DFT results

An O atom (neighbours Ga at 1.83 Å (which has 4 O), Zn at 2.05 Å (4 O), Zn at 2.20 Å (4 O), In at 2.24 Å (5 O); 3.28 Å from the defect) at an O vacancy (charge +2; the missing O was bonded to 1 Ga and 3 Zn; nearest metals Zn at 2.1 Å, Zn at 2.4 Å, Ga at 2.5 Å, Ga at 2.9 Å and Zn at 3.2 Å) in amorphous oxide with a metal composition of In:Ga:Zn = 1:3:6 was studied in LAK with a full core hole on r2SCAN geometries (remark: such values missed their lab check; a learned potential made the glass; the structure isn't a minimum in HSE06; includes a lasting rearrangement of the glass), where its O K-edge onset energy relative to that of the same atom in the defect-free cell equals 0.12 eV and its O K-edge XAS spectral centroid relative to that of the same atom in the absence of the defect equals -0.05 eV.